Simulation summary

formula & system & theory & remark & result \\
\hline
a-InGaZnO4 (6.9 OH/nm²) & Cl atom (in Cl2HSi; bonded to Si; accepting an H bond from O; one of 2 alike) of reacted SiHCl3 (split into Cl2HSi (on O) and Cl (on Ga)), adsorbate coverage of 0.86 per nm² & PBEsol ΔSCF on r²SCAN+rVV10 geometries & not checked against measurements; one small patch, and a learned potential made the glass; the surface is metastable, as it has a lower form; other products may be lower & Cl 2p3/2 core-level shift with respect to Si-bound Cl in gaseous SiHCl3 -1.36 eV \\
dissociation of adsorbed N2H4 into adsorbed NH2NH and H on Mo(110) with 1.7 preadsorbed ethylbenzene molecules per nm² & 1.75 nm² cell, PhEt: ethylbenzene & rev-vdW-DF2 & the search may have missed a lower arrangement of the layer & transition-state N–H bond length for the bond being broken 1.39 angstrom; ν_imag of the transition state (magnitude, slab frozen) 1326 cm⁻¹; q_Bader(ads) at the TS -0.42 e; ZPE difference between transition state and initial state -0.21 eV \\
pristine Si0.5Ge0.5(100) with buckled dimers in a p(2×2) arrangement & Cl atom (bonded to Si of the surface) of reacted SiHCl3 (split into Cl2HSi (on Ge) and Cl (on Si)), adsorbate coverage of 0.82 per nm² & r²SCAN+rVV10 & one random arrangement of the alloy; other products may be lower & Cl–Si(surf) bond length 2.08 angstrom; height above the topmost non-hydrogen atom of the adsorbate-free surface 1.5 angstrom \\
hydroxylated α-Al2O3(0001), with 15.3 bridging OH per nm² & C atom (in C3H7AlO; bonded to H, O and 2 C) of the adsorbed product of the step O-H* + O-AlMe(OiPr)* → (O)2Al(OiPr)* + CH4 (earlier: AlMe2(OiPr) monomer binds at O-H and loses Me as CH4), coverage 0.73 per nm² & HSE06 ΔSCF on r²SCAN+rVV10 geometries & not checked against measurements; the product may have lower forms & C 1s BE shift from gas-phase DMAI (reference atom: C bonded to H, O and 2 C) -1.16 eV \\
substitutional rhodium on an tantalum site in a-TaN & mean across local environments, one per site & DFT-r2SCAN & not checked against measurements; a learned potential made the glass; sites were chosen for an easy hop of the host's atom & barrier to jump into a neighbouring Ta vacancy 0.32 eV \\
non-crystalline In–Ga–Zn oxide with [In]:[Ga]:[Zn] = 1:4:1 & O atom (neighbours Ga at 1.87 Å (which has 4 O), Zn at 2.01 Å (4 O), Ga at 2.26 Å (5 O), In at 2.36 Å (5 O); H at 2.28 Å; 2.28 Å from the defect) at interstitial H (charge 0; as H on metal; nearest metals Zn at 1.7 Å, Zn at 1.8 Å, Ga at 2.9 Å, Ga at 3.0 Å and In at 3.1 Å) & HSE06 on r²SCAN geometries & a learned potential made the glass; the structure isn't a minimum in HSE06; this form is never the stable one in HSE06 & atomic s spin population ρs in the PAW sphere 0.007 electrons; p component of the local spin magnetization in the PAW sphere 0.140 electrons \\
non-defect In-O bond near the interface of a-InGaZnO4 covered by a-Al2O3 & 2.0 Å into the amorphous InGaZnO4 from interface 1, total charge 0, reaction: In-O + H2O → In-OH + H-O & RPBE + transition-state theory with a kT/h prefactor & one path at one site in one model; the bonds that change differ from those named; not checked against measurements & log10(k_forward [s⁻¹]), ZPE included, at 125 °C 9.0; log10(k_forward [s⁻¹]), ZPE included, at 400 °C 10.9; log10 k_−1 (k_−1 in s⁻¹, reverse step, ZPE-corrected) at 125 °C 7.7; log10 k_−1 (k_−1 in s⁻¹, reverse step, ZPE-corrected) at 400 °C 10.0 \\
HfOF + F channel of gas-phase HfOF2 dissociation & - & ωB97M-V//ωB97X-D3(BJ) & not checked against measurements & D_0 6.39 eV \\
a-Si3N4 with an areal density of 4.3 per nm² for NH2 and 4.3 per nm² for NH & tricarbonyl(cycloheptatriene)molybdenum adsorbed on a full inhibitor layer of acetic acid (bound by AcOH + NH2* → C2H3O2* + NH3; 4.3 per nm²), less one molecule per cell,, A = 1.16 nm², P = 10 Pa & transition-state theory on rev-vdW-DF2//r²SCAN+rVV10 & not checked against measurements; one patch of a glass that a learned potential made; the slab has a lower form; with estimated vibrations & log10 of the equilibrium site occupancy (fraction of sites) by the intact molecule at 250 °C, neglecting reactions -7.7 \\
gaseous Al(N(CH3)2)3 & at 10 Pa with 100 Pa N2 as the bath gas & r²SCAN-D4//PBE0-D3(BJ) & not checked against measurements & log10 of the equilibrium fraction of formula units present as monomers at 100 °C -6.5; log10 of the equilibrium fraction of formula units present as monomers at 200 °C -3.6; log10 of the equilibrium fraction of formula units present as monomers at 300 °C -1.7; log10 of the equilibrium fraction of formula units present as monomers at 400 °C -0.5 \\
dried a-SiO2 with strained, exposed Si atoms and 1.4 free OH groups per nm² & Cl atom (bonded to Si of the surface) of reacted Si(nPr)Cl3 (split into C3H7Cl2Si (on O) and Cl (on Si)), adsorbate coverage of 0.69 per nm² & r²SCAN ΔSCF on r²SCAN+rVV10 geometries & its lab check passed, but had no case like this; one small patch, and a learned potential made the glass; the surface is metastable, as it has a lower form; other products may be lower & Cl 2p3/2 XPS binding energy referred to the vacuum level of the surface before adsorption and calibrated to a single measured peak 206.06 eV \\
parallel-plate capacitor of wurtzite-type Al0.67Sc0.33N(0001) with both Pt(111) plates grounded & 8 cation planes thick, ordered alloy with zigzag chains of the rarer cation, fcc Pt strained to fit the film, abrupt single-domain model, with Al in place of all the outermost cations at its top interface, polarized toward the top interface, at the interface that the polarization points toward & r²SCAN+rVV10 & not checked against measurements & areal number density of film Al to electrode Pt contacts 21.7 per nm²; shortest distance from a film aluminum atom to an electrode platinum atom 2.49 angstrom; ⟨d⟩ of Al(film)–Pt(electrode) contacts 2.73 angstrom \\
clean monoclinic HfO2(001) slab & C atom (bonded to H and 2 C; one of 5 alike) of intact adsorbed aniline, adsorbate coverage of 0.95 per nm² & r²SCAN+rVV10 & the surface is metastable, as it has a lower form & d(C–H) 1.08 angstrom; C–C bond length 1.39 angstrom; height above the topmost non-hydrogen atom of the adsorbate-free surface 3.1 angstrom \\
amorphous gallium-zinc oxide (2:1 Ga:Zn) & O atom (bonded to 3 Ga; 2.90 Å from the defect) at an O vacancy holding one H (charge -1; as H on metal; the missing O was bonded to 3 Ga; nearest metals Ga at 1.9 Å, Ga at 1.9 Å, Ga at 2.3 Å, Zn at 3.2 Å and Ga at 3.3 Å) & LAK on r²SCAN geometries & such values missed their lab check; a learned potential made the glass; metals trap two of the electrons, and in HSE06 such forms are almost never as stable as charge +1 & C_Q (e²qQ/h) of ¹⁷O 5.11 MHz \\
gaseous RhF2 & name: rhodium difluoride & ωB97X-D3(BJ) & - & vibrational zero-point energy 0.099 eV \\
V_O–2F complex near the interface of a-HfO2 on a-InGa3Zn2O8 & a-InGa3Zn2O8 side of interface 1, d = 1.4 Å & DFT-r2SCAN & one site in one model; includes a wider rearrangement of the stack; a lower structure may be missing; not checked against measurements & binding energy, positive = bound, referenced to 2 separate F interstitial atoms 5.4 Å into the amorphous InGa3Zn2O8, at EF = EV(a-InGa3Zn2O8) -1.77 eV; energy gained by binding 2 separate interstitial F atoms from 5.4 Å into a-InGa3Zn2O8 (positive if bound), EF at the middle of the a-InGa3Zn2O8 band gap 1.10 eV; binding energy (positive if bound) relative to 2 separate atoms of interstitial F 5.4 Å into the amorphous InGa3Zn2O8, Fermi level at the CBM of amorphous InGa3Zn2O8 1.10 eV \\